Computed values

crystal	case	theory	remark	result
bilayer of α-In2Se3-type Al2Te3 (fourfold side down) in AbBcA CbBaC stacking	sites labeled bottom to top, uppercase for anions and lowercase for cations	r2SCAN+rVV10	rough, as the gap is nearly or fully closed	distance from the top atomic plane of the lower layer to the bottom atomic plane of the upper layer 3.567 Å; interlayer shear mode frequency in the rigid-layer approximation 11.1 1/cm; rigid-layer breathing mode frequency 20.0 1/cm
a bilayer of α-In2Se3-type In2Te3 (fourfold side up) on α-In2Se3-type In2Te3 (fourfold side down) in AbBcA BaCcB stacking	sites lettered from the bottom, anions in capitals	rev-vdW-DF2	not checked against measurements; a layer's own planes slip at some shifts, so it may keep its form only by symmetry; sensitive to the choice of valence shells	distance from the top atomic plane of the lower layer to the bottom atomic plane of the upper layer 2.990 Å
bilayer of BiTeBr (Br-Bi-Te from the bottom) on BiTeBr (Te-Bi-Br from the bottom) in AbC AcB stacking	sites labeled bottom to top, uppercase for anions and lowercase for cations	r2SCAN+rVV10	not checked against measurements	distance from the top atomic plane of the lower layer to the bottom atomic plane of the upper layer 2.984 Å; potential step ΔV (upper minus lower vacuum) -17.0 mV; interlayer shear mode frequency in the rigid-layer approximation 12.0 1/cm; rigid-layer breathing mode frequency 21.6 1/cm; mean on-site electrostatic potential of the top layer with respect to that of the bottom layer -17.8 mV; areal density of electrons transferred from the bottom to the top layer 0.33 ×10¹² cm⁻²
a bilayer of GaSe-type Ga2SSe (S-Ga-Ga-Se from the bottom) in AbbA BccB stacking	sites lettered from the bottom, anions in capitals	optB86b-vdW	not checked against measurements; sensitive to the choice of valence shells	distance from the top atomic plane of the lower layer to the bottom atomic plane of the upper layer 3.164 Å
bilayer of PtSSe (S-Pt-Se from the bottom) in AbC AbC stacking	sites labeled bottom to top, uppercase for anions and lowercase for cations	r2SCAN+rVV10	-	distance from the top atomic plane of the lower layer to the bottom atomic plane of the upper layer 2.804 Å; interlayer shear mode frequency in the rigid-layer approximation 21.5 1/cm; rigid-layer breathing mode frequency 23.2 1/cm
AbC AbC-stacked PtSSe/PtSe2 heterobilayer with PtSSe on top, ordered S-Pt-Se from the bottom	stacking sequence read from the bottom up, capital letters denote anions, lattice-matched by strain	rev-vdW-DF2	not checked against measurements; sensitive to the choice of valence shells	distance from the top atomic plane of the lower layer to the bottom atomic plane of the upper layer 2.443 Å